Computed values

Formula	Space group	Theory	Result
L10 NiMn	P4/mmm	WC	density of states within about 0.4 eV of the Fermi level 0.729 states/eV per atom; spin polarisation near the Fermi level -38.68 %; largest spin moment on one atom 3.473 μB
As4In8P3Sb	R3m	PET-OMAD-S (machine-learned potential)	shear modulus (Hill average) 26.13 GPa; Young's modulus (Hill average) 67.73 GPa; elastic constant C11 96.50 GPa; elastic constant C12 38.16 GPa; elastic constant C13 31.79 GPa; elastic constant C33 101.5 GPa